Calculated properties

LAK on r2SCAN geometries gives an O atom (bonded to 2 In and 1 Ga; 2.75 Å from the defect) at interstitial H (charge +1; as a hydroxyl; nearest metals Zn at 2.4 Å, Zn at 2.4 Å, In at 2.5 Å, Ga at 2.6 Å and Ga at 2.9 Å) in melt-quenched amorphous InGaZnO4 (quench rate 3 K/ps) (remark: such values missed their lab check; a learned potential made the glass; includes a lasting rearrangement of the glass) a quadrupole coupling C_Q of ¹⁷O of 4.53 MHz.